r2SCAN ΔSCF predicts that the O atom (of those within 4 Å) whose 1s level changes most at interstitial H (charge -1) in low-density a-InGaZnO4 (ρ = 5.53 g/cm³) (remark: not checked against measurements; a learned potential made the glass; some sites include a lasting rearrangement of the glass; most sites probably have a lower form) has an O 1s binding energy shift scatter (1σ, 31 sites) of 0.32 eV.